## tetragonal Ce$_2$Li$_2$O$_2$TeSe (P4mm)
r2SCAN meta-GGA results
effective mass of conduction electrons within the a–b plane: 2.2 m_e

## NaLi2SiF8 (P2/m)
r2SCAN shifted to the HSE06 gap results
index of refraction at 589 nm for light polarized 26° from the c-axis: 1.35
refractive index n along [010] at λ = 589 nm: 1.35
real part of the refractive index at 589 nm with the electric field 26° off the a axis: 1.54

## orthorhombic LuPoBr (Pmmn)
HSE06 hybrid DFT results
calculated E$_{gap}$: 1.39 eV

## rhombohedral samarium iron nitride
r2SCAN meta-GGA results
bulk modulus: 154 GPa

## triclinic C$_8$H$_{15}$NO$_6$ (P1)
r2SCAN+SOC results
SOC-induced valence-band spin splitting: 0.00 meV
spin-orbit-induced spin splitting in the conduction band: 0.00 meV

## tetragonal FrNaS (francium sodium sulfide) (P4/nmm)
r2SCAN+rVV10 results
average Bader volume per Fr atom: 42.1 Å³
average Bader volume per Na atom: 9.6 Å³
average Bader volume per S atom: 40.2 Å³

## hexagonal ZrIr$_3$B$_4$ (zirconium iridium boride) (P6$_3$/m)
r2SCAN meta-GGA results
EFG tensor eigenvalue V$_{zz}$ for Zr: 0.89 ×10²¹ V/m²
η$_Q$(Zr): 0.00
absolute value of the nuclear quadrupole coupling constant of zirconium: 3.80 MHz
highest Zr NQR frequency: 1.14 MHz

## triclinic C$_{18}$H$_{18}$N$_4$O$_6$ (P1)
r2SCAN+rVV10 results
electron density-of-states effective mass: 7.1 m_e
effective DOS N$_c$ (T = 300 K): 4.8e+20 per cm³
energy distance from the lowest conduction band to the next: 1.07 eV
valence-band hole effective mass: 2.7 m_e
DOS effective mass m*$_{DOS}$ (holes): 4.7 m_e
N$_V$ (300 K): 2.5e+20 per cm³

## orthorhombic Co-Ga-Sn compound Co$_5$Ga$_3$Sn$_2$ (Cmcm)
r2SCAN meta-GGA results
average volume per atom: 14.3 Å³/atom

## orthorhombic BaRh$_5$As$_3$ (barium rhodium arsenide) (Cmcm)
r2SCAN meta-GGA results
average volume per atom: 17.8 Å³/atom

## NiPdTe4 (P2/m)
r2SCAN+rVV10 results
C$_{46}$: -13.1 GPa

## tetragonal Y-Rh compound Y$_5$Rh$_3$ (P4/ncc)
r2SCAN meta-GGA results
E$_{form}$: -0.74 eV per atom

## tetragonal Y-Pt-Au compound Y$_3$PtAu$_2$ (P4/mmm)
r2SCAN meta-GGA results
4d orbital population per Y atom (occupied states): 2.1
barycentre of the filled part of the Y 4d band referenced to the Fermi energy: -2.74 eV
5d orbital population per Pt atom (occupied states): 9.0
barycentre of the filled part of the Pt 5d band referenced to the Fermi energy: -3.40 eV
5d orbital population per Au atom (occupied states): 9.6
barycentre of the filled part of the Au 5d band referenced to the Fermi energy: -5.08 eV

## tetragonal Zr$_3$Pt$_4$Sb$_4$ (zirconium platinum antimonide) (I-42m)
r2SCAN meta-GGA results
closest Zr–Pt contact distance: 2.68 angstrom
closest Pt–Sb contact distance: 2.72 angstrom

## high-pressure monoclinic niobium trisulfide
r2SCAN+rVV10 results
4d orbital population per Nb atom (occupied states): 3.9
3p orbital population per S atom (occupied states): 4.3
barycentre of the filled part of the S 3p band referenced to the Fermi energy: -4.04 eV

## rhombohedral CaPb$_2$Br$_6$ (calcium lead bromide) (R-3m)
r2SCAN+SOC results
r2SCAN gap with SOC: 2.51 eV